Computed values

When the reaction Sn(N2H4)* + N2H4(g) → Sn(N2H4)2* at a top Sn atom (originally bonded to 6 F) on (001) surface of SnF4 (cell area 1.65 nm²) is calculated with r2SCAN+rVV10 (remark: not checked against measurements), the ΔE of ligand uptake is -1.31 eV.
We ran ωB97M-V//r2SCAN+rVV10 on the reaction Zr(CO)* + CO(g) → Zr(CO)2* at a top Zr atom (originally bonded to 6 F) on non-crystalline ZrF4 (cell area 1.39 nm²) (remark: not checked against measurements; one site of one small amorphous model) and found that its ΔE of ligand uptake is -0.36 eV.
When the reaction Al* + F* + CF3COOH(g) → Al(CF3COO)* + HF(g) at a top Al atom (originally bonded to 6 F) on α-AlF3(01-12) at its sixfold site (1.92 nm² cell) is calculated with RPBE//r2SCAN+rVV10 (remark: not checked against measurements), the ΔE of ligand uptake is -0.37 eV.
We ran rev-vdW-DF2//r2SCAN+rVV10 on the reaction AlCl3(THF)* + THF(g) → AlCl3(THF)2* at a top Al atom (originally bonded to 3 O) on bare α-Al2O3(0001) (1.37 nm² cell) (remark: not checked against measurements; a state may be metastable; crowded by its periodic images) and found that its ΔE of ligand uptake is -0.83 eV.
We ran ωB97M-V//r2SCAN+rVV10 on the reaction Hf* + F* + HI(g) → HfI* + HF(g) at a top Hf atom (originally bonded to 6 F) on non-crystalline HfOF2 (cell area 1.39 nm²) (remark: not checked against measurements; one site of one small amorphous model) and found that its ΔE of ligand uptake is 0.43 eV.
When the reaction GaI* + Cl* + HI(g) → GaI2* + HCl(g) at a top Ga atom (originally bonded to 3 N and 2 Cl) on GaN(0001) with 3 Cl per 4 outermost Ga atoms (cell area 1.05 nm²) is calculated with ωB97M-V//r2SCAN+rVV10 (remark: not checked against measurements; a state may be metastable; the polar slab has an unscreened field), the ΔE of ligand uptake is 3.45 eV.
We ran ωB97M-V//r2SCAN+rVV10 on the reaction HfBr3* + F* + HBr(g) → HfBr4* + HF(g) at the added Hf atom (originally bonded to 6 F) on HfF4(100) + 1 HfF4 unit (cell area 1.52 nm²) (remark: not checked against measurements; a state may be metastable) and found that its ΔE of ligand uptake is 0.54 eV.
We ran RPBE//r2SCAN+rVV10 on the reaction HfCl* + F* + SiCl4(g) → HfCl2* + SiFCl3(g) at a top Hf atom (originally bonded to 6 F; already out on the surface, 6.3 Å from its lattice site) on fluorinated m-HfO2(-111), F areal density 18.3 × 10¹⁴ cm⁻² (on a reconstructed surface, cell area 1.31 nm²) (remark: not checked against measurements; the surface has many rebuilt forms, and lower ones may exist; the surface is metastable, as it has a lower form) and found that its ΔE of ligand uptake is -0.15 eV.
We ran HSE06-D3(BJ)//r2SCAN+rVV10 on the reaction Ca* + F* + H2(g) → CaH* + HF(g) at a top Ca atom (originally bonded to 7 F) on (111) surface of CaF2 (cell area 1.52 nm²) (remark: not checked against measurements) and found that its ΔE of ligand uptake is 2.32 eV.
When the reaction Ga(Me2amd)2* + F* + H(Me2amd)(g) → Ga(Me2amd)3* + HF(g) (Me2amd = N,N'-dimethylacetamidinate) at a top Ga atom (originally bonded to 5 F) on non-crystalline GaF3 (cell area 1.39 nm²) is calculated with rev-vdW-DF2//r2SCAN+rVV10 (remark: not checked against measurements; a state may be metastable; crowded by its periodic images; one site of one small amorphous model), the ΔE of ligand uptake is 0.04 eV.
We ran r2SCAN+rVV10 on the reaction Ti* + F* + H2(g) → TiH* + HF(g) at a top Ti atom (originally bonded to 4 O and 2 F) on anatase TiO2(101) after fluorination to 10.3 F nm⁻² (cell area 1.16 nm²) (remark: not checked against measurements; a state may be metastable) and found that its ΔE of ligand uptake is 1.91 eV.
We ran HSE06-D3(BJ)//r2SCAN+rVV10 on the reaction Mg(OH)* + F* + H2O(g) → Mg(OH)2* + HF(g) at a top Mg atom (originally bonded to 5 F) on MgF2(110) (1.58 nm² cell) (remark: not checked against measurements) and found that its ΔE of ligand uptake is 0.56 eV.
We ran r2SCAN+rVV10 on the reaction Pb(NH3)* + NH3(g) → Pb(NH3)2* at a top Pb atom (originally bonded to 7 F) on β-PbF2(111) (1.35 nm² cell) (remark: not checked against measurements; a state may be metastable) and found that its ΔE of ligand uptake is -0.35 eV.